1. hydroxylated monoclinic ZrO2 (-111) facet with 4.5 μ-OH groups per nm², O atom (bonded to C, and to Zr of the surface) of intact adsorbed tBuCOOH, θ = 0.75 nm⁻²: r2SCAN+rVV10 (remark: at best metastable, as a reacted form is lower) internuclear distance of the oxygen-carbon bond 1.23 Å, adsorbate–surface O–Zr bond length 2.27 Å, vertical position with respect to the top non-H surface atom prior to adsorption 0.7 Å
2. cubic ruthenium aluminide (RuAl) (Pm-3m, no. 221), zinc atoms randomly occupying ruthenium lattice sites, c = 2.8/100 per lattice site, or 6% relative to Ru sites only: r2SCAN on PBEsol geometries density of states at the Fermi level 0.69 states/(eV atom)
3. luzonite Ga3AlAs4 (P-43m), Nb on Ga's site, an ordered alloy: r2SCAN with HSE06 band edges lower limit of the stable charge states 0.00 e
4. gaseous Co(acac)(C4H6), name: (acetylacetonato)(butadiene)cobalt: ωB97M-V//ωB97X-D3(BJ) (remark: spin-contaminated; a ground state's spin is unsure) change in cation energy upon geometry optimization from the neutral structure -0.61 eV
5. aluminum nitride (AlN), O at the N position adjacent to O at the N position, charge -1, spin 1/2, about C1 symmetry, nucleus: Al with 1 O at 1.80 Å, 2 N at 1.90 to 1.91 Å and 1 Al at 2.54 Å, 2.9 Å from the atom with the most spin: DD-PBE0 on HSE06 geometries (remark: this charge is never the stable one) quadrupole coupling constant CQ(²⁷Al) -3.44 MHz, net spin within the atom's Voronoi cell 0.162 electrons
6. V_O with added S near the a-La2O3/a-SiO2 interface, in the amorphous La2O3, 1.8 Å away from interface 1: TASK (remark: one site in one model; the glass itself may hold the carrier; the defect moves or rebonds away from this site; includes a wider rearrangement of the stack; its depth differs with its charge; a broken-symmetry spin state; the same calculation in HSE06 missed its lab check) thermodynamic transition level ε(0/-2) relative to the valence band maximum of amorphous La2O3 4.51 eV
7. indium phosphide (InP), H in an interstitial position adjacent to S at the P position, energetically preferred configuration in each charge state: hybrid DFT (HSE06) (remark: the pair may not be bound) minimum eigenvalue of the elastic dipole tensor P(q = +2), electron chemical potential at the VBM (positive for a defect that expands the host) 6.6 eV, middle eigenvalue of the elastic dipole tensor, charge state +2, EF at the valence band maximum (positive for lattice expansion) 7.0 eV, P1 in the +2 charge state for EF = Ev (elastic dipole principal values ordered P1 ≥ P2 ≥ P3, positive for dilatation of the crystal) 10.1 eV
8. zinc oxide (ZnO), vacancy on the O sublattice adjacent to Mg at the Zn position, N↑ − N↓ equivalent to 1 μB at q = +1 and 0 μB at q = 0: DFT (r2SCAN) (remark: one charge is never the lowest (negative U); the pair isn't bound at some charges; such values missed their lab check) ħΩ (charge +1, +1/0 configuration coordinate) 13 meV, E_rel (q = 0, from the q = +1 geometry) 0.97 eV, SHR in charge state 0, from the geometry of charge state +1 40, ħΩ (charge 0, +1/0 configuration coordinate) 20 meV
9. *CH3NCH → *CH3NC + *H over Ni(111): r2SCAN+rVV10//rev-vdW-DF2 (remark: the same calculation in rev-vdW-DF2 missed its lab check) forward barrier Ea,fwd, referenced to the adsorbed reactant 0.74 eV
10. amorphous InGaZnO_x (In/Ga/Zn molar ratio 2/1/2), O atom (neighbours Zn at 1.89 Å (which has 3 O), In at 2.05 Å (5 O), In at 2.13 Å (5 O); H at 2.23 Å; 1.83 Å from the defect) at an O vacancy with one H 3.5 Å away (charge -1; as H on metal; the missing O was bonded to 1 In, 1 Ga and 1 Zn; the metals nearest to the vacant site are Zn at 1.7 Å, In at 1.9 Å, In at 2.4 Å, Zn at 3.3 Å and In at 3.4 Å): DFT (r2SCAN) (remark: such values missed their lab check; a learned potential made the glass; it may ionize in a larger cell; metals trap two of the electrons, and in HSE06 such forms are almost never as stable as charge +1) nuclear quadrupole coupling constant C_Q of ¹⁷O 3.14 MHz, η (EFG) 0.42
11. am-In2O3, metal with a share of the trapped electrons at an O vacancy (charge 0): HSE06 on r2SCAN geometries (remark: such values missed their lab check, which had only other elements; a learned potential made the glass; most sites may ionize in a larger cell; some sites aren't minima in HSE06; some sites include a lasting rearrangement of the glass) mean magnitude of the ¹¹⁵In quadrupolar coupling constant C_Q over the 11 sites coordinated by 5 O 178 MHz
12. SiO2(101) (α-cristobalite, single SiOH: 4.9 nm⁻²), O atom (in C6H18N3O3Zr; bonded to 2 O; accepting an H bond from O) of the adsorbed product of the step O-Zr(NMe2)3* + O3 → O-Zr(NMe2)2(NMeCH2-OOOH)* (earlier: Zr(NMe2)4 binds at O-H and loses NMe2 as HNMe2), θ = 0.61 nm⁻²: HSE06 ΔSCF on r2SCAN+rVV10 geometries (remark: not checked against measurements; the product may have lower forms; less sure, as electrons probably drifted into a level that the hole pulls down) ΔBE(O 1s) relative to the O atom bonded to 2 O atoms in O3(g) -6.69 eV
13. amorphous InGaZnO_x (In/Ga/Zn molar ratio 5/1/6), In atom (bonded to 6 O; 3.68 Å from the defect) at an O vacancy holding one H (charge -1; as H on metal; the missing O was bonded to 2 In and 1 Ga; nearest metals Ga at 1.6 Å, In at 1.7 Å, In at 2.4 Å, Zn at 3.3 Å and Zn at 3.7 Å): DFT (r2SCAN) (remark: such values missed their lab check, which had only other elements; a learned potential made the glass; it may ionize in a larger cell; metals trap two of the electrons, and in HSE06 such forms are almost never as stable as charge +1) nuclear quadrupole interaction constant C_Q(¹¹⁵In) -206 MHz, η (EFG) 0.59
14. α-alumina (R-3c, no. 167), Zn at the Al position adjacent to Mg at the Al position, charge 0, spin 1, about C1 symmetry, nucleus: O with 3 Al at 1.87 to 2.00 Å and 1 Zn at 2.05 Å, 2.63 Å from the atom with the most spin: DD-PBE0 on HSE06 geometries ¹⁷O A_iso -11.7 MHz, anisotropic part b of the ¹⁷O hyperfine interaction (A∥ = a_iso + 2b) -13.4 MHz, net spin within the atom's Voronoi cell 0.154 electrons
15. amorphous Si2N2O (NH2: 1.7 nm⁻², OH: 3.4 nm⁻², NH: 3.4 nm⁻²), C atom (bonded to 3 H and C) of intact adsorbed butanal, θ = 0.85 nm⁻²: HSE06 ΔSCF on r2SCAN+rVV10 geometries (remark: its lab check passed, but had no case like this; one small patch, and a learned potential made the glass; the surface is metastable, as it has a lower form) EB(C 1s) (adsorbate-free surface E_vac = 0, calibrated to one experimental line) 289.95 eV
16. clean m-HfO2(-111), C atom (bonded to 3 H and Al, and to Hf of the surface) of intact adsorbed AlMe3, θ = 0.76 nm⁻²: PBEsol ΔSCF on r2SCAN+rVV10 geometries (remark: its lab check passed, but had no case like this) EB(C 1s) (adsorbate-free surface E_vac = 0, calibrated to one experimental line) 288.71 eV